Computed values

HSE06 run on ZrW2Cr3N6 in P312 (remark: doubtful) finished: net magnetization = 0.15 μB/atom
BLYP run on KMnCl3 (potassium manganese chloride) in P4/mbm, (100)-oriented surface, 3.4 Å thick film (remark: not the ground state) finished: net magnetization = 1.00 μB/atom
HSE06 run on TiAg2Al, slab model of the (110) surface, slab thickness of about 8 Å finished: net magnetization = 0.38 μB/atom
HSE12s run on (11-20)-oriented TiPt2Al4 surface in R-3m, 10.7 Å thick film finished: net magnetization = 0.14 μB/atom
HSE06+D3(BJ) run on NbMoS3Se in Cm, two-dimensional (2D) nanosheet, 2 monolayers (remark: doubtful: the run may have ended in a false, metastable or unconverged electronic or spin state) finished: net magnetization = 0.01 μB/atom
r²SCAN+rVV10 run on RhNi4 in I4/mmm finished: net magnetization = 0.81 μB/atom
optB86b-vdW run on Fe2Ni3 in C2/m finished: net magnetization = 1.42 μB/atom; vs experimental value: Fe0.4Ni0.6 (alloy, Fm-3m): saturation moment per atom = 1.45 μB
PBEsol run on Hf4V3Fe3W2 in R-3m finished: net magnetization = 0.20 μB/atom
PBEsol run on SmOs2 in P63/mmc, (10-10) surface, 4.6 Å film finished: net magnetization = 1.82 μB/atom
r²SCAN+SOC run on LaSm3N4 in Pm-3m finished: net magnetization = 1.87 μB/atom
SOGGA run on FePd3Ni4 in I4/mmm finished: net magnetization = 0.82 μB/atom
optB88-vdW run on Rh4Co in C2/m finished: net magnetization = 0.35 μB/atom
optB88-vdW run on LiMn2Rh3 in P4/mmm finished: net magnetization = 1.18 μB/atom
r2SCAN run on (100)-oriented CaFeNiSi2 surface in I-4m2, 9.7 Å thick film (remark: doubtful) finished: net magnetization = 0.29 μB/atom
HSE06 run on Ti5Zn4Al in P4/mmm finished: net magnetization = 0.47 μB/atom
HSE06 run on Sr4TiCoO8 in Cmmm finished: net magnetization = 0.07 μB/atom